DFT results

crystal; space group; functional; remark; average electron effective mass [mₑ]
Au1 Cl1 I1 Rb1; R3m; GGA-PBEsol; -; 0.60
Au2 Cu1 Te4 V1; P4̄2m; HISS; doubtful: the k-points may have missed a band edge, or a crossing of bands; 1.19
Al1 Nb1 O6 Pb2; Fm3̄m; N12-SX; -; 0.59
Ag1 O4 P1 Sr1; I4̄; GGA-PBEsol; -; 0.55
Ba2SiS4; Ama2; r2SCAN meta-GGA; -; 0.89
N2 Rb1 V1; Fd3̄m; r2SCAN meta-GGA; -; 0.25
Bi4 O4 S1 Te1; Cmmm; GGA-PBEsol; doubtful: it relaxed to a cell whose proportions differ from the given one's by over 8%; 0.15
Ca1 Mg1 Se2; P4/mmm; MN15-L; -; 0.33